DFT results

An In atom (bonded to 4 O; 2.66 Å from the defect) at interstitial H (charge +1; as a hydroxyl; nearest metals Zn at 2.4 Å, Zn at 2.5 Å, In at 2.7 Å, Ga at 2.7 Å and Zn at 2.8 Å) in amorphous InGaZnO4 quenched at 3 K/ps was studied in r²SCAN (remark: such values missed their lab check, which had only other elements; a learned potential made the glass; includes a lasting rearrangement of the glass), where its C_Q(¹¹⁵In) equals -296 MHz and its quadrupolar asymmetry parameter ηQ equals 0.75.